{"formula": "Ru", "sg": "P63/mmc, no. 194", "case": "cleavage fracture on a (0001) plane decorated with Mg_Ru substitutional defects, 3.95 Mg atoms/nm² (1 per 4 primitive surface cells), charge-neutral supercell, cleaved between atomic layers 2.13 Å apart", "xc": "r2SCAN", "traction (at a rigid opening of 2.2 Å) [GPa]": 6.96}
{"formula": "C", "sg": "Fd-3m, no. 227", "case": "cleavage along the (111) plane, split where the atomic layer spacing is 1.54 Å", "xc": "r2SCAN", "traction (at a rigid opening of 0.15 Å) [GPa]": 71.9, "traction (at a rigid opening of 0.3 Å) [GPa]": 99.8, "traction (at a rigid opening of 0.45 Å) [GPa]": 106.8, "traction (at a rigid opening of 0.6 Å) [GPa]": 103.9, "traction (at a rigid opening of 0.8 Å) [GPa]": 93.3, "traction (at a rigid opening of 1.05 Å) [GPa]": 59.7}
{"formula": "ZrC", "sg": "Fm-3m", "case": "cleavage on the (100) plane, cut between atomic planes 2.36 Å apart, with Zr and C outermost on both sides", "xc": "r2SCAN", "traction (at a rigid opening of 0.15 Å) [GPa]": 16.7, "traction (at a rigid opening of 0.3 Å) [GPa]": 24.4, "traction (at a rigid opening of 0.45 Å) [GPa]": 26.7, "traction (at a rigid opening of 0.49 Å) [GPa]": 26.8, "traction (at a rigid opening of 0.6 Å) [GPa]": 26.2, "traction (at a rigid opening of 0.8 Å) [GPa]": 23.1}
{"formula": "Al", "sg": "Fm-3m", "case": "cleavage through a sheet of Nb on Al sites in the (111) plane, 3.63 Nb per nm² or 1 per 4 primitive cells of the plane, neutral cell, cut between atomic planes 2.30 Å apart", "xc": "r2SCAN", "traction (at a rigid opening of 0.25 Å) [GPa]": 11.8, "traction (at a rigid opening of 0.45 Å) [GPa]": 15.2, "traction (at a rigid opening of 0.52 Å) [GPa]": 15.4, "traction (at a rigid opening of 0.65 Å) [GPa]": 14.9, "traction (at a rigid opening of 0.9 Å) [GPa]": 12.4, "traction (at a rigid opening of 1.4 Å) [GPa]": 7.52}
{"formula": "Si", "sg": "Fd-3m, no. 227", "case": "cleavage along the (110) plane, split where the atomic layer spacing is 1.92 Å", "xc": "r2SCAN", "traction (at a rigid opening of 1.05 Å) [GPa]": 23.6, "traction (at a rigid opening of 1.4 Å) [GPa]": 18.4, "traction (at a rigid opening of 1.9 Å) [GPa]": 7.13, "traction (at a rigid opening of 2.6 Å) [GPa]": 1.71, "traction (at a rigid opening of 3.6 Å) [GPa]": 0.28}
{"formula": "Co", "sg": "P63/mmc, no. 194", "case": "cleavage fracture on a (0001) plane decorated with Li_Co substitutional defects, 4.78 Li atoms/nm² (1 per 4 primitive surface cells), charge-neutral supercell, cleaved between atomic layers 1.98 Å apart", "xc": "PBEsol", "traction (at a rigid opening of 0.25 Å) [GPa]": 25.0, "traction (at a rigid opening of 0.45 Å) [GPa]": 31.9, "traction (at a rigid opening of 0.55 Å) [GPa]": 32.6, "traction (at a rigid opening of 0.65 Å) [GPa]": 32.0, "traction (at a rigid opening of 0.9 Å) [GPa]": 28.0, "traction (at a rigid opening of 1.4 Å) [GPa]": 17.1}
{"formula": "AlN", "sg": "P63mc, no. 186", "case": "cleavage fracture on a (10-10) plane decorated with Y_Al substitutional defects, wurtzite, 1.62 Y atoms/nm² (1 per 4 primitive surface cells), charge-neutral supercell, cleaved across an interlayer spacing of 1.79 Å, both faces terminated by Al and N", "xc": "r2SCAN", "traction (at a rigid opening of 0.25 Å) [GPa]": 35.6, "traction (at a rigid opening of 0.45 Å) [GPa]": 41.5, "traction (at a rigid opening of 0.65 Å) [GPa]": 39.4, "traction (at a rigid opening of 0.9 Å) [GPa]": 32.7, "traction (at a rigid opening of 1.4 Å) [GPa]": 18.5, "traction (at a rigid opening of 2.2 Å) [GPa]": 6.07}
{"formula": "CdTe", "sg": "F-43m", "case": "cleavage on the (110) plane, cut between atomic planes 2.32 Å apart, with Cd and Te outermost on both sides", "xc": "r2SCAN", "traction (at a rigid opening of 0.15 Å) [GPa]": 3.46, "traction (at a rigid opening of 0.3 Å) [GPa]": 5.48, "traction (at a rigid opening of 0.45 Å) [GPa]": 6.45, "traction (at a rigid opening of 0.6 Å) [GPa]": 6.71, "traction (at a rigid opening of 0.8 Å) [GPa]": 6.37, "traction (at a rigid opening of 1.05 Å) [GPa]": 5.40}
{"formula": "GaAs", "sg": "F-43m, no. 216", "case": "cleavage along the (110) plane, cleavage across an interplanar gap of 2.00 Å, exposing Ga and As atoms on each side", "xc": "r2SCAN", "traction (at a rigid opening of 0.15 Å) [GPa]": 8.20, "traction (at a rigid opening of 0.3 Å) [GPa]": 13.2, "traction (at a rigid opening of 0.45 Å) [GPa]": 15.6, "traction (at a rigid opening of 0.6 Å) [GPa]": 16.5, "traction (at a rigid opening of 0.67 Å) [GPa]": 16.5, "traction (at a rigid opening of 0.8 Å) [GPa]": 16.3}
{"formula": "BN", "sg": "F-43m", "case": "cleavage on the (110) plane, cut between atomic planes 1.28 Å apart, with B and N outermost on both sides", "xc": "r2SCAN", "traction (at a rigid opening of 1.4 Å) [GPa]": 24.6, "traction (at a rigid opening of 1.9 Å) [GPa]": 8.87, "traction (at a rigid opening of 2.6 Å) [GPa]": 2.61, "traction (at a rigid opening of 3.6 Å) [GPa]": 0.57}
{"formula": "Mo", "sg": "Im-3m", "case": "cleavage on the (111) plane, cut between atomic planes 0.91 Å apart", "xc": "r2SCAN", "traction (at a rigid opening of 1.05 Å) [GPa]": 36.5, "traction (at a rigid opening of 1.4 Å) [GPa]": 26.8, "traction (at a rigid opening of 1.9 Å) [GPa]": 15.9, "traction (at a rigid opening of 2.6 Å) [GPa]": 8.06, "traction (at a rigid opening of 3.6 Å) [GPa]": 3.00}
{"formula": "Rh", "sg": "Fm-3m", "case": "cleavage on the (111) plane, cut between atomic planes 2.19 Å apart", "xc": "r2SCAN", "traction (at a rigid opening of 1.4 Å) [GPa]": 15.0, "traction (at a rigid opening of 1.9 Å) [GPa]": 7.53, "traction (at a rigid opening of 2.6 Å) [GPa]": 2.69, "traction (at a rigid opening of 3.6 Å) [GPa]": 0.63}
{"formula": "MgO", "sg": "Fm-3m, no. 225", "case": "cleavage along the (211) plane, cleavage across an interplanar gap of 0.86 Å, exposing Mg and O atoms on each side", "xc": "r2SCAN", "traction (at a rigid opening of 0.15 Å) [GPa]": 22.8, "traction (at a rigid opening of 0.3 Å) [GPa]": 37.0, "traction (at a rigid opening of 0.45 Å) [GPa]": 45.0, "traction (at a rigid opening of 0.6 Å) [GPa]": 48.6, "traction (at a rigid opening of 0.71 Å) [GPa]": 49.3, "traction (at a rigid opening of 0.8 Å) [GPa]": 48.9}
{"formula": "Cu", "sg": "Fm-3m", "case": "cleavage on the (111) plane, cut between atomic planes 2.06 Å apart", "xc": "r2SCAN", "traction (at a rigid opening of 0.15 Å) [GPa]": 13.7, "traction (at a rigid opening of 0.3 Å) [GPa]": 20.2, "traction (at a rigid opening of 0.45 Å) [GPa]": 22.4, "traction (at a rigid opening of 0.6 Å) [GPa]": 21.8, "traction (at a rigid opening of 0.8 Å) [GPa]": 19.2, "traction (at a rigid opening of 1.05 Å) [GPa]": 15.2}
{"formula": "Al2O3", "sg": "R-3c", "case": "cleavage on the (01-12) plane, corundum-type structure, cut between atomic planes 1.35 Å apart, with O outermost on both sides", "xc": "r2SCAN", "traction (at a rigid opening of 0.15 Å) [GPa]": 29.7, "traction (at a rigid opening of 0.3 Å) [GPa]": 41.2, "traction (at a rigid opening of 0.41 Å) [GPa]": 43.1, "traction (at a rigid opening of 0.45 Å) [GPa]": 42.9, "traction (at a rigid opening of 0.6 Å) [GPa]": 39.8, "traction (at a rigid opening of 0.8 Å) [GPa]": 32.8}
{"formula": "Be", "sg": "P63/mmc", "case": "cleavage on the (11-20) plane, cut between atomic planes 1.13 Å apart", "xc": "r2SCAN", "traction (at a rigid opening of 1.05 Å) [GPa]": 24.5, "traction (at a rigid opening of 1.4 Å) [GPa]": 14.5, "traction (at a rigid opening of 1.9 Å) [GPa]": 6.05, "traction (at a rigid opening of 2.6 Å) [GPa]": 2.07, "traction (at a rigid opening of 3.6 Å) [GPa]": 0.70}